Computed values

* Si (Fd-3m, cubic), Cl_i at the undissociated 60° dislocation core, Burgers vector 1/2⟨110⟩, line along ⟨110⟩, glide plane (111), core structure: glide set, with a 5/7 ring and its core atoms paired along the line, one defect per 15.4 Å of line: HSE06 on r²SCAN geometries (remark: the same calculation in r2SCAN missed its lab check) dislocation binding energy for a Fermi level 0.23 eV above the valence band maximum, positive if attractive 2.45 eV, dislocation binding energy for a Fermi level 0.73 eV above the valence band maximum, positive if attractive 2.45 eV
* amorphous oxide with a metal composition of In:Ga:Zn = 2:1:2, Ga atom (bonded to 4 O; 3.25 Å from the defect) at an O vacancy (charge +2; the missing O was bonded to 1 In, 1 Ga and 1 Zn; nearest metals Ga at 1.9 Å, Zn at 2.0 Å, In at 2.6 Å, Ga at 3.3 Å and Ga at 3.3 Å): HSE06 on r²SCAN geometries (remark: such values missed their lab check; a learned potential made the glass; includes a lasting rearrangement of the glass) C_Q(⁷¹Ga) 17.8 MHz
* surface reaction CHCCCHO(ads) + O(ads) → CHCCCO(ads) + OH(ads) on Ir(100): harmonic transition-state theory on r²SCAN+rVV10//rev-vdW-DF2 (remark: the same calculation in rev-vdW-DF2 missed its lab check on barriers) log10 of the forward rate constant in site⁻¹ s⁻¹ at 200 °C and unit coverages 0.5, log10 of the forward rate constant in site⁻¹ s⁻¹ at 300 °C and unit coverages 2.9, log10 of the forward rate constant in site⁻¹ s⁻¹ at 400 °C and unit coverages 4.6, common logarithm of the rate constant of the back reaction in s⁻¹ per site, at 300 °C and unit coverages 0.9
* uncovered (110) face of molybdenum, band of the antisymmetric deformation of CH3 bonded to C (4 modes per cell) at the reacting site after the step Ru(dmbd)(CO)3 → Ru(dmbd)(CO)2* + CO* (dmbd = 2,3-dimethylbutadiene), simulation cell of 1.1 nm²: r²SCAN+rVV10 (remark: such values missed their lab check in r2SCAN+rVV10; the product may have lower forms) harmonic frequency ω of the band's lowest-frequency mode 1451 cm-1, harmonic vibrational frequency of the band's highest mode 1488 cm-1